DFT results

With DFT (r2SCAN), we obtain for Gd3Co2Ge3 (Cmcm) a plasma frequency of 2.37 eV, a rms Fermi velocity of 3.69 ×10⁵ m/s, a resistivity times mean free path of 34.3 ×10⁻¹⁶ Ω m², a lowest plasma frequency of 1.84 eV, a highest plasma frequency of 2.94 eV and a resistivity times mean free path along best axis of 23.0 ×10⁻¹⁶ Ω m².
With DFT (r2SCAN), we obtain for Zr3RuGa3Ge2 (P-62m) a plasma frequency of 3.08 eV, a rms Fermi velocity of 3.30 ×10⁵ m/s, a resistivity times mean free path of 20.2 ×10⁻¹⁶ Ω m², a lowest plasma frequency of 3.07 eV, a highest plasma frequency of 3.09 eV and a resistivity times mean free path along best axis of 14.1 ×10⁻¹⁶ Ω m².
Calculations on U2Ru3Si5 (C2/c) with DFT (r2SCAN) yield a plasma frequency of 1.16 eV, a rms Fermi velocity of 1.26 ×10⁵ m/s, a resistivity times mean free path of 51.6 ×10⁻¹⁶ Ω m², a lowest plasma frequency of 1.01 eV, a highest plasma frequency of 1.33 eV and a resistivity times mean free path along best axis of 45.2 ×10⁻¹⁶ Ω m².
Calculations on Ta4GeB3 (P6_3/mmc) with DFT (r2SCAN) yield a plasma frequency of 4.26 eV, a rms Fermi velocity of 5.55 ×10⁵ m/s, a resistivity times mean free path of 17.7 ×10⁻¹⁶ Ω m², a lowest plasma frequency of 3.78 eV, a highest plasma frequency of 5.08 eV and a resistivity times mean free path along best axis of 13.9 ×10⁻¹⁶ Ω m².
With DFT (r2SCAN), we obtain for V2CrRh9 (P4/mmm) a plasma frequency of 4.94 eV, a rms Fermi velocity of 4.01 ×10⁵ m/s, a resistivity times mean free path of 9.00 ×10⁻¹⁶ Ω m², a lowest plasma frequency of 4.43 eV, a highest plasma frequency of 5.18 eV and a resistivity times mean free path along best axis of 8.24 ×10⁻¹⁶ Ω m².
With r²SCAN+rVV10, we obtain for TaSb3S8 (R-3m) a plasma frequency of 2.90 eV, a rms Fermi velocity of 4.67 ×10⁵ m/s, a resistivity times mean free path of 28.9 ×10⁻¹⁶ Ω m², a lowest plasma frequency of 0.75 eV, a highest plasma frequency of 3.51 eV and a resistivity times mean free path along best axis of 19.8 ×10⁻¹⁶ Ω m².
Calculations on Ca2GaGe2 (P4/mbm) with DFT (r2SCAN) yield a plasma frequency of 3.84 eV, a rms Fermi velocity of 5.62 ×10⁵ m/s, a resistivity times mean free path of 20.9 ×10⁻¹⁶ Ω m², a lowest plasma frequency of 3.13 eV, a highest plasma frequency of 4.14 eV and a resistivity times mean free path along best axis of 20.1 ×10⁻¹⁶ Ω m².
With DFT (r2SCAN), we obtain for BaRhGa2 (Cmcm) a plasma frequency of 3.80 eV, a rms Fermi velocity of 5.09 ×10⁵ m/s, a resistivity times mean free path of 19.1 ×10⁻¹⁶ Ω m², a lowest plasma frequency of 2.65 eV, a highest plasma frequency of 4.41 eV and a resistivity times mean free path along best axis of 16.0 ×10⁻¹⁶ Ω m².
With DFT (r2SCAN), we obtain for Mn2TaSi (Fm-3m) a plasma frequency of 3.18 eV, a rms Fermi velocity of 2.65 ×10⁵ m/s, a resistivity times mean free path of 13.5 ×10⁻¹⁶ Ω m² and a spin polarisation of current of -100 %.
With DFT (r2SCAN), we obtain for SrPd2As2 (P4/mmm) a plasma frequency of 4.49 eV, a rms Fermi velocity of 7.80 ×10⁵ m/s, a resistivity times mean free path of 19.9 ×10⁻¹⁶ Ω m², a lowest plasma frequency of 4.01 eV, a highest plasma frequency of 4.72 eV and a resistivity times mean free path along best axis of 18.4 ×10⁻¹⁶ Ω m².
With DFT (r2SCAN), we obtain for Zn9In3Ga2 (Immm) a plasma frequency of 8.48 eV, a rms Fermi velocity of 11.9 ×10⁵ m/s, a resistivity times mean free path of 8.54 ×10⁻¹⁶ Ω m², a lowest plasma frequency of 7.67 eV, a highest plasma frequency of 9.03 eV and a resistivity times mean free path along best axis of 7.80 ×10⁻¹⁶ Ω m².
With DFT (r2SCAN), we obtain for Sr3In2Si4 (C2/m) a plasma frequency of 1.71 eV, a rms Fermi velocity of 4.41 ×10⁵ m/s, a resistivity times mean free path of 79.0 ×10⁻¹⁶ Ω m², a lowest plasma frequency of 1.12 eV, a highest plasma frequency of 2.01 eV and a resistivity times mean free path along best axis of 58.8 ×10⁻¹⁶ Ω m².